First-principles data

perovskite SrTiO3, stress-free, space group R3c, pseudocubic axes a ≤ b ≤ c by GGA-PBEsol (remark: the same calculation in r2SCAN+rVV10 missed its lab check; functionals disagree on whether it's polar; the soft mode is very sensitive to the pseudopotentials; the cell is polar, so this may be a frozen ferroelectric's response; its symmetry isn't settled; omits the quantum motion that keeps real SrTiO3 non-polar) => soft-mode share of the ionic permittivity along a 0.39, soft-mode share of the ionic permittivity along b 0.39, soft-mode share of the ionic permittivity along c 0.39
t-Hf0.5Zr0.5O2:K (P42/nmc) with 6.25% K on the cation sublattice and 4.69% charge-compensating V_O on the O sublattice, fully relaxed, single Hf15Zr15K2O61 SQS by HSE (remark: not checked against measurements; the tetragonal cell is distorted, and is tetragonal only on average) => calculated band gap (counting any defect levels) 5.72 eV
pristine Ta(110), surface Ta atom (bonded to H and 10 Ta, and to Si of the adsorbate; 0.1 Å above the adsorbate-free surface's top heavy atom; Ta-Ta 2.82 to 3.37 Å, Ta-adsorbate Si 2.84 Å) beside reacted SiH3(NiPr2) (split into C6H14NSi (on Ta) and 3 × H (on Ta)), θ = 0.81 nm⁻² by r2SCAN+rVV10 (remark: other products may be lower) => bond length Ta-H 2.05 Å
ordered Hf0.5Zr0.5O2 [Pc], La_Zr-C_O pair, polar orthorhombic phase, Hf and Zr in alternate (001) planes, charge +1, on the O site with 2 Hf at 2.13 to 2.25 Å and 2 Zr at 2.13 to 2.26 Å, atom: O with 1 C at 1.52 Å, 2 Hf at 2.16 to 2.33 Å and 2 Zr at 2.32 to 2.80 Å, 1.5 Å from the defect by PBEsol ΔSCF on r2SCAN geometries (remark: such values missed their lab check) => core-level O 1s binding-energy shift (relative to the same site in the perfect crystal) 1.55 eV, core-level O 1s binding-energy shift (relative to the mean over O's sites in the perfect crystal) 1.78 eV
α-quartz silica, Ag_Si, M_tot = 2 μ_B at q = +1, M_tot = 1 μ_B at q = 0 by DD-r2SCAN (remark: the same atoms are lower as another defect; a real capture probably passes through an excited state; the carrier changes its orbital on the way; such barriers missed their lab check, and real ones can be far lower) => Marcus capture barrier (hole capture at charge 0) 0.44 eV
regular Hf atom (as a self-trapping site) near the interface of HfO2/nitrided SiO2 on Si(001), 0.5 Å into the amorphous SiO2 from interface 3, the second interface of SiO2 with HfO2, at a site bonded to 2 N + 3 O, Fermi level at the VBM of Si by r²SCAN (remark: one site in one model; not checked against measurements) => formation energy from the neutral site as built (charge 0) 0.00 eV
Mg-Hf co-doped wurtzite Al0.75Sc0.25N with 2.08% Mg and 2.08% Hf on the cation sites, stress-free, single Al34Sc12HfMgN48 special quasirandom structure, collective polarization reversal through the hexagonal-BN-like intermediate by GGA-PBEsol (remark: the same calculation in r2SCAN+rVV10 missed its lab check; real films switch at far lower fields) => intrinsic coercive field from the path's steepest slope (forward) 12.2 MV/cm, intrinsic coercive field from the path's steepest slope (backward) 11.4 MV/cm
ZB indium phosphide, O_P-C_P pair, charge 0, Cs symmetry, local vibrational mode: the highest of 6, mainly a stretch of In-C by RPBE at r2SCAN's lattice (remark: the structure may be metastable in r2SCAN) => harmonic wavenumber (64-site cell, one k-point) 560 cm-1
S diffusion along the coincidence interface of Cu(111) with two sheets of 2H-MoS2, 19:12 surface unit cells, twist angle 6.6°, in-plane strain in MoS2 of -0.2% and -0.2% by RPBE+D4 (remark: the same calculation in r2SCAN missed its lab check; an idealized interface) => activation energy including any defect formation (along [-101]) 1.32 eV, activation energy including any defect formation (along [1-21]) 1.32 eV, activation energy in the easiest direction minus the bulk's -0.74 eV, activation energy in the easiest direction minus the bulk's, plus the segregation energy -1.66 eV
wet-etch step in which aqueous OH⁻ breaks the Si-Ge bond of the SiGe cluster model Si(GeH3)(OH)2-GeH3, 1 M etchant, 6 more waters treated explicitly, associative channel by B3LYP-D4/C-PCM (remark: this method missed its lab check; ωB97M-V's barriers for Ge and SiGe are far above those from measured etch rates) => Gibbs energy rise at 25 °C (between the two points that set ωB97M-V's barrier) 68.4 kJ/mol
cubic gallium phosphide, Hf_Ga, global-minimum configuration found for each charge state by HSE (remark: not checked against measurements) => relaxation volume (charge +1, Fermi level at the valence band top) 13.0 Å³, relaxation volume (charge +1, Fermi level at the conduction band bottom) 9.7 Å³, slope of the formation energy with tensile biaxial strain in the (001) plane (charge +1, Fermi level at the valence band top) -81 meV/%, slope of the formation energy with tensile strain under uniaxial stress along [110] (charge +1, Fermi level at the valence band top) -40 meV/%
bilayer of α-In2Se3-type In2S3 (fourfold side up) on α-In2Se3-type In2S3 (fourfold side down) in AbBcA AcBbA stacking, at 4 GPa vertical pressure, sites listed from the bottom up, capitals for anions by rev-vdW-DF2 (remark: not checked against measurements; a layer's own planes slip at some shifts, so it may keep its form only by symmetry) => energy (enthalpy) relative to AbBcA BaCcB stacking 351.27 meV per unit cell, interlayer spacing between the facing atomic planes 3.232 Å